Computed values

AgMn2Se4 (P2/m) by r2SCAN -> states at the Fermi level per eV per atom of its element (Ag 4d) 0.066, states at the Fermi level per eV per atom of its element (Mn 3d) 0.27, states at the Fermi level per eV per atom of its element (Se 4p) 0.36
Gd2FeCoSi2 (P-4m2) by r2SCAN -> states at the Fermi level per eV per atom of its element (Gd 5d) 0.86, states at the Fermi level per eV per atom of its element (Gd 4f) 0.034, states at the Fermi level per eV per atom of its element (Fe 3d) 1.04, states at the Fermi level per eV per atom of its element (Co 3d) 0.46, states at the Fermi level per eV per atom of its element (Si 3p) 0.23
Sc2TiPt2In3 (Amm2) by r2SCAN -> states at the Fermi level per eV per atom of its element (Sc 3d) 0.49, states at the Fermi level per eV per atom of its element (Ti 3d) 0.97, states at the Fermi level per eV per atom of its element (Pt 5d) 0.15, states at the Fermi level per eV per atom of its element (In 5s) 0.026, states at the Fermi level per eV per atom of its element (In 5p) 0.24
TaPt3Zn2 (P4/mmm) by r2SCAN -> states at the Fermi level per eV per atom of its element (Ta 5d) 0.80, states at the Fermi level per eV per atom of its element (Pt 5d) 0.21, states at the Fermi level per eV per atom of its element (Zn 3d) 0.008
Sc3Co7Zn2 (R-3m) by r2SCAN -> states at the Fermi level per eV per atom of its element (Sc 3d) 0.38, states at the Fermi level per eV per atom of its element (Co 3d) 0.78, states at the Fermi level per eV per atom of its element (Zn 3d) 0.015
Sc5CuAl4 (P4/mmm) by r2SCAN -> states at the Fermi level per eV per atom of its element (Sc 3d) 0.77, states at the Fermi level per eV per atom of its element (Cu 3d) 0.13, states at the Fermi level per eV per atom of its element (Al 3p) 0.18
La8O5N3 (R-3m) by r2SCAN -> states at the Fermi level per eV per atom of its element (La 5d) 0.43, states at the Fermi level per eV per atom of its element (La 4f) 0.088, states at the Fermi level per eV per atom of its element (O 2p) 0.036, states at the Fermi level per eV per atom of its element (N 2p) 0.040
Sc8Ru2Ga (Imm2) by r2SCAN -> states at the Fermi level per eV per atom of its element (Sc 3d) 0.71, states at the Fermi level per eV per atom of its element (Ru 4d) 0.25, states at the Fermi level per eV per atom of its element (Ga 4s) 0.018, states at the Fermi level per eV per atom of its element (Ga 4p) 0.15
La2Ni4Ga3Ge (P-4m2) by r2SCAN -> states at the Fermi level per eV per atom of its element (La 5d) 0.72, states at the Fermi level per eV per atom of its element (La 4f) 0.079, states at the Fermi level per eV per atom of its element (Ni 3d) 0.56, states at the Fermi level per eV per atom of its element (Ga 4s) 0.056, states at the Fermi level per eV per atom of its element (Ga 4p) 0.60, states at the Fermi level per eV per atom of its element (Ge 4s) 0.019
Y8SnBi3Te4 (R-3m) by r2SCAN+rVV10 -> states at the Fermi level per eV per atom of its element (Y 4d) 0.59, states at the Fermi level per eV per atom of its element (Sn 5s) 0.003, states at the Fermi level per eV per atom of its element (Sn 5p) 0.10, states at the Fermi level per eV per atom of its element (Bi 6s) 0.004, states at the Fermi level per eV per atom of its element (Bi 6p) 0.094, states at the Fermi level per eV per atom of its element (Te 5s) 0.005
NiRuSi (Pnma) by r2SCAN -> states at the Fermi level per eV per atom of its element (Ni 3d) 0.65, states at the Fermi level per eV per atom of its element (Ru 4d) 1.11, states at the Fermi level per eV per atom of its element (Si 3p) 0.12
SrMg2Al2 (I4/mmm) by r2SCAN -> states at the Fermi level per eV per atom of its element (Sr 4d) 0.52, states at the Fermi level per eV per atom of its element (Al 3p) 0.83
NpCoGe (P-1) by r2SCAN -> states at the Fermi level per eV per atom of its element (Np 6d) 0.42, states at the Fermi level per eV per atom of its element (Np 5f) 0.62, states at the Fermi level per eV per atom of its element (Co 3d) 0.76, states at the Fermi level per eV per atom of its element (Ge 4s) 0.009, states at the Fermi level per eV per atom of its element (Ge 4p) 0.37
MnPtZn2 (I4/mmm) by r2SCAN -> states at the Fermi level per eV per atom of its element (Mn 3d) 0.25, states at the Fermi level per eV per atom of its element (Pt 5d) 0.12, states at the Fermi level per eV per atom of its element (Zn 3d) 0.006
YHfCo4 (F-43m) by r2SCAN -> states at the Fermi level per eV per atom of its element (Y 4d) 0.42, states at the Fermi level per eV per atom of its element (Hf 5d) 0.57, states at the Fermi level per eV per atom of its element (Co 3d) 0.76
Sr3Zn2Ge2 (C2/m) by r2SCAN -> states at the Fermi level per eV per atom of its element (Sr 4d) 0.47, states at the Fermi level per eV per atom of its element (Zn 3d) 0.006, states at the Fermi level per eV per atom of its element (Ge 4s) 0.033, states at the Fermi level per eV per atom of its element (Ge 4p) 0.41
Cu6InAl6 (Immm) by r2SCAN -> states at the Fermi level per eV per atom of its element (Cu 3d) 0.10, states at the Fermi level per eV per atom of its element (In 5s) 0.33, states at the Fermi level per eV per atom of its element (In 5p) 0.12, states at the Fermi level per eV per atom of its element (Al 3p) 0.34
LaMg2AuGa (I4mm) by r2SCAN -> states at the Fermi level per eV per atom of its element (La 5d) 1.14, states at the Fermi level per eV per atom of its element (La 4f) 0.11, states at the Fermi level per eV per atom of its element (Au 5d) 0.078, states at the Fermi level per eV per atom of its element (Ga 4s) 0.035, states at the Fermi level per eV per atom of its element (Ga 4p) 0.87
DyPdAl (Pnma) by r2SCAN -> states at the Fermi level per eV per atom of its element (Dy 5d) 0.54, states at the Fermi level per eV per atom of its element (Pd 4d) 0.12, states at the Fermi level per eV per atom of its element (Al 3p) 0.40
La2RuIn3 (P6_3/mmc) by r2SCAN -> states at the Fermi level per eV per atom of its element (La 5d) 0.33, states at the Fermi level per eV per atom of its element (La 4f) 0.042, states at the Fermi level per eV per atom of its element (Ru 4d) 0.45, states at the Fermi level per eV per atom of its element (In 5s) 0.018, states at the Fermi level per eV per atom of its element (In 5p) 0.15
V3Mo4 (R-3) by r2SCAN -> states at the Fermi level per eV per atom of its element (V 3d) 0.52, states at the Fermi level per eV per atom of its element (Mo 4d) 0.39
FeIrPt2 (Cmmm) by r2SCAN -> states at the Fermi level per eV per atom of its element (Fe 3d) 0.77, states at the Fermi level per eV per atom of its element (Ir 5d) 1.01, states at the Fermi level per eV per atom of its element (Pt 5d) 0.52
Zr3MnRu4 (P4/mmm) by r2SCAN -> states at the Fermi level per eV per atom of its element (Zr 4d) 0.27, states at the Fermi level per eV per atom of its element (Mn 3d) 0.29, states at the Fermi level per eV per atom of its element (Ru 4d) 0.36
Rh2ZnIn (P4/mmm) by r2SCAN -> states at the Fermi level per eV per atom of its element (Rh 4d) 0.49, states at the Fermi level per eV per atom of its element (Zn 3d) 0.011, states at the Fermi level per eV per atom of its element (In 5s) 0.024, states at the Fermi level per eV per atom of its element (In 5p) 0.13
Sc5Ni4Zn (P4/mmm) by r2SCAN -> states at the Fermi level per eV per atom of its element (Sc 3d) 0.63, states at the Fermi level per eV per atom of its element (Ni 3d) 0.54, states at the Fermi level per eV per atom of its element (Zn 3d) 0.014
HfZrBi (I4mm) by r2SCAN -> states at the Fermi level per eV per atom of its element (Hf 5d) 0.69, states at the Fermi level per eV per atom of its element (Zr 4d) 0.90, states at the Fermi level per eV per atom of its element (Bi 6s) 0.032, states at the Fermi level per eV per atom of its element (Bi 6p) 0.036
Sc3AgGa2 (P4/mmm) by r2SCAN -> states at the Fermi level per eV per atom of its element (Sc 3d) 1.05, states at the Fermi level per eV per atom of its element (Ag 4d) 0.14, states at the Fermi level per eV per atom of its element (Ga 4s) 0.014, states at the Fermi level per eV per atom of its element (Ga 4p) 0.28
Pd7Pt2 (P-31m) by r2SCAN -> states at the Fermi level per eV per atom of its element (Pd 4d) 1.40, states at the Fermi level per eV per atom of its element (Pt 5d) 1.43
MnFeCoSi (F-43m) by r2SCAN -> states at the Fermi level per eV per atom of its element (Mn 3d) 1.14, states at the Fermi level per eV per atom of its element (Fe 3d) 0.31, states at the Fermi level per eV per atom of its element (Co 3d) 0.71, states at the Fermi level per eV per atom of its element (Si 3p) 0.21
Mg2AgSn2 (Cmmm) by r2SCAN -> states at the Fermi level per eV per atom of its element (Ag 4d) 0.029, states at the Fermi level per eV per atom of its element (Sn 5s) 0.093, states at the Fermi level per eV per atom of its element (Sn 5p) 0.47
Ta3W2Rh (P4/mmm) by r2SCAN -> states at the Fermi level per eV per atom of its element (Ta 5d) 0.50, states at the Fermi level per eV per atom of its element (W 5d) 0.82, states at the Fermi level per eV per atom of its element (Rh 4d) 0.62
PdTa3S6 (P6_3/mcm) by r2SCAN -> states at the Fermi level per eV per atom of its element (Pd 4d) 1.31, states at the Fermi level per eV per atom of its element (Ta 5d) 0.86, states at the Fermi level per eV per atom of its element (S 3p) 0.28